r2SCAN+rVV10 run on lone Mo adatom on stepped Ru(0001) at the B step (triangular microfacet) (remark: the slab's magnetism may be an artefact) finished: energy at the lower step edge relative to the terrace = -0.643 eV
LAK on r2SCAN geometries run on amorphous oxide of In and Zn in the atomic ratio 1:2, O atom (neighbours Zn at 1.96 Å (which has 4 O), Zn at 2.01 Å (4 O), In at 2.09 Å (4 O), In at 2.35 Å (5 O); 2.66 Å from the defect) at an O vacancy (charge +1; the missing O was bonded to 2 In and 2 Zn; nearest metals In at 2.0 Å, Zn at 2.1 Å, In at 2.2 Å, Zn at 2.9 Å and Zn at 3.5 Å) (remark: a learned potential made the glass; it may ionize in a larger cell; this form is never the stable one in HSE06) finished: s-like net spin within the atom's PAW radius = 0.006 electrons, p-orbital spin population in the atom's PAW sphere = 0.042 electrons
r2SCAN+rVV10//rev-vdW-DF2 run on NO adsorbed on the Ir(211) surface (remark: the same calculation in rev-vdW-DF2 missed its lab check on binding energies) finished: adsorption free energy in the harmonic approximation at 200 °C and 10 Pa = -1.83 eV, adsorption free energy in the harmonic approximation at 300 °C and 10 Pa = -1.59 eV, adsorption free energy in the harmonic approximation at 400 °C and 10 Pa = -1.36 eV
PBEsol + Landauer transport run on Σ3 (552)/(112)[1-10] asymmetric tilt grain boundary of CsCl-structured RhAl (remark: the same calculation in r2SCAN missed its lab check on pure metals' clean boundaries) finished: specific resistance (resistance × area) = 2.58 fΩ m², ⟨R⟩ for electrons impinging from the (552) grain = 52.1 %, ⟨R⟩ for electrons impinging from the (112) grain = 53.3 %, Landauer G/A = 0.2044 ×10¹⁵ S/m²
r2SCAN+rVV10 run on N2O adsorbate on the clean (0001) surface of titanium, coverage 0.84 per nm², reacted: split into N2 (on Ti) and O (on Ti), 1 N-O bond opened (remark: this method missed its lab check; the slab's magnetism is unchecked; the slab's magnetism is probably much exaggerated; other products may be lower) finished: adsorption energy of the reacted state relative to the gas-phase molecule (negative if exothermic) = -10.37 eV
RPBE on r2SCAN geometries run on W [Im-3m], Sb on W's site at the coherent twin boundary on (112) (remark: not checked against measurements) finished: ΔE_seg (site adjacent to the fault plane, nearest position, negative = segregation favored) = -0.303 eV, E_seg at the most stable site near the fault, negative for binding = -0.453 eV
DFT (r2SCAN) run on C54 TiSi2(001)-on-C54 TiSi2(001) contact with 6.8 × 10¹⁴ atoms cm⁻² of interfacial fluorine, bottom → top, 0° between close-packed rows, axes a < b < c (remark: an idealized interface; a lower structure may exist) finished: net Bader charge of the F normalized to interface area = -5.8 e/nm²
optB88-vdW//r2SCAN+rVV10 run on bare Cu(111), tetrakis(dimethylamido)hafnium adsorbed on a full inhibitor layer of methanesulfonic acid (bound by MeSO3H → CH3SO3* + ½ H2; 5.4 per nm²), 1.48 nm² cell (remark: not checked against measurements; the reference layer relaxed to a lower form) finished: adsorption energy for molecular (undissociated) adsorption, negative if favorable = -0.83 eV